{"compound": "Ir₃Fe₃Pd", "space_group": "Cmcm", "system": "pressure: 3 GPa", "method": "r2SCAN meta-GGA", "cell length a [Å]": 3.847, "lattice parameter b [Å]": 25.26, "unit cell dimension c [Å]": 3.868, "ρ [g/cc]": 15.03, "mean nearest-neighbor separation [Å]": 2.565, "shortest bond length from Pd to its first coordination sphere [Å]": 2.581}
{"compound": "MnPd₂Li", "space_group": "Fm3̄m", "method": "r2SCAN meta-GGA", "DOS within ~0.2 eV of E_F [states/eV per atom]": 0.221, "avg. Fermi velocity v_F [10⁵ m/s]": 9.180, "spin polarization near the Fermi level [%]": -4.65, "largest on-site spin moment [μB]": 4.050}
{"compound": "MgHf₂C", "space_group": "R3m", "method": "HISS", "atomic volume [Å^3/atom]": 18.3}
{"compound": "Ruddlesden–Popper Sr₄Ti₃O₁₀", "system": "[110], [001] shear strain component = +4.5%", "method": "HSE06 hybrid DFT", "theoretical lowest direct band-gap energy E_dir [eV]": 3.608, "ΔE vs. the undeformed cell [meV/atom]": 7.402, "shear stress component [GPa]": 4.208}